DFT results

[r²SCAN+rVV10] rock-salt ScSb(111) surface in #225, terminated by half a plane of Sb over Sc: work function = 5.2 eV